Simulation summary

Ta$_{2}$O$_{5}$ (tantalum(V) oxide) (Pmm2); HSE06@PBE; computed VBM–CBM gap 3.87 eV; vs lab value: Ta2O5 (phase not stated): band gap = 4.0 eV (n-type)
HfSiO$_{4}$ (hafnium orthosilicate) (P$\bar{6}$m2), -4.5% (0001) biaxial strain, out-of-plane dimension fixed; GGA-PBEsol; lowest optical phonon frequency at Γ (imaginary shown as negative) -198.5 1/cm; ε$_{∞}$ (isotropic average) 2.244; direction-averaged n(0) 1.498; birefringence Δn (n$_{e}$ − n$_{o}$) 0.016; vs lab value: unstrained HfSiO4 (phase not stated): electronic permittivity = 3.8
Mo3WS8 (Imm2), +1.5% biaxial strain in the (010) plane; DFT-LDA; directionally averaged hole effective mass (harmonic mean) 0.596 m0; strain energy 7.110 meV atom⁻¹; mean in-plane stress (negative in compression) 4.355 GPa
InGaAlN$_{3}$ (P3m1), +2.4% strain applied along the [11$\bar{2}$0] axis; HSE06@PBE; computed VBM–CBM gap 1.81 eV
GeSi$_{13}$ (R3m); GGA-PBEsol; effective mass of electrons 0.26 m0
In$_{3}$Sb$_{2}$As (C222$_{1}$); DFT-LDA; ΔE relative to the I$\bar{4}$m2 configuration -6.501 meV atom⁻¹
CsSnBrI2 perovskite (P4/mmm), -0.75% biaxial strain in the (001) plane; r2SCAN meta-GGA; lattice strain perpendicular to the (001) planes 0.226 %
BaCuP (P63/mmc), -0.5% uniaxial strain along [0001]; DFT-LDA; electronic DOS in a window of about ±0.2 eV centered on the Fermi energy 0.205 states/eV per atom; strain energy 0.165 meV atom⁻¹; σ (uniaxial, tension positive) -0.423 GPa
In$_{3}$Ga (Cmmm), at p = 3 GPa; DFT-LDA (remark: without LO-TO splitting); highest optical phonon frequency at Γ 143 1/cm
In$_{3}$GaSe$_{2}$S$_{2}$ (P3m1), (0001) biaxial strain, ε = -1%; PET-OMat-S+D3(BJ) (machine-learned potential); average volume per atom 26.3 Å³ per atom
W$_{7}$Mo (P$\bar{4}$m2), +3% [110] uniaxial strain, lateral dimensions fixed; r2SCAN meta-GGA; average nearest-neighbor distance ⟨d$_{NN}$⟩ 2.622 Å; distance from tungsten to the closest atom in its first coordination shell 2.522 Å; d$_{max}$ from W to its first coordination shell 3.167 Å
B2 ScAg (Pm-3m); GGA-PBEsol; electronic DOS in a window of about ±0.2 eV centered on the Fermi energy 0.833 states/eV per atom; mean magnitude of the group velocity on the Fermi surface 4.490 10⁵ m/s
AlB$_{2}$N$_{3}$ (Cc); GGA-PBEsol; average volume per atom 8.9 Å³ per atom
Zn6SSe5 (P3m1); vdW-DF-cx; average volume per atom 22.8 Å³ per atom
AgAsS (Pnma); MACE-MPA-0 (machine-learned potential); E$_{form}$ -0.09 eV per atom
Ba2SrCr6O15 (C2); PBE+U; unit-cell edge length a 16.78 Å; unit-cell parameter b 3.875 Å; lattice parameter c 9.498 Å; β (conventional cell) 102.3 deg
Ni3WO6 (R3); GGA-PBEsol; magnetization M 0.20 μB/atom
NaLuTi$_{2}$O$_{6}$ (Amm2), at p = 7.5 GPa; GGA-PBE; directionally averaged hole effective mass (harmonic mean) 1.454 m0
Mg$_{3}$ZnO$_{4}$ (Imm2), +1% strain applied along the [100] axis; HSE06@PBE; computed smallest direct gap 4.295 eV
NaCrF$_{4}$ (P2$_{1}$/c); PBE+U; magnetization M 0.00 μB/atom
BaHg$_{2}$As$_{2}$ (I4/mmm); LAK; electronic DOS in a window of about ±0.2 eV centered on the Fermi energy 0.303 states/eV per atom
MoSeTe (P-3m1), +3% biaxial strain in the (0001) plane, other dimensions held; HSE06@PBE; computed smallest direct gap 1.554 eV
InAlN2 (Pmn21), at 4.5 GPa; HSE03; computed VBM–CBM gap 1.96 eV; vs lab value: Al0.5In0.5N (alloy, wurtzite, P63mc): optical gap = 2.56 eV (film, sputtered on sapphire, degenerate n-type 10^20-10^21 cm-3, Burstein-Moss shifted)
GeSi$_{11}$ (Pmm2); HSE06 hybrid DFT; computed VBM–CBM gap 1.21 eV